formula	symmetry	method	mean layer spacing [Å]
S9 Se1 Sn4 Ti1	No. 8	r²SCAN+D3(BJ)	5.945
TiSnSe4	P2/c	HSE06+D3	6.261